Calculated properties

We ran PBEsol on r²SCAN+rVV10 geometries on a freestanding (100)-oriented rutile TiO2 (P42/mnm) film 6 cation layers thick (2×2 cell, with 3 × (O replaced by 2 F) on each face per 54 Å² cell) (remark: not checked against measurements; these methods wrongly put other TiO2 phases below rutile) and found that its energy relative to the bulk rutile (P42/mnm) phase and free HF and H2O at 0 K is -106.4 meV per cation.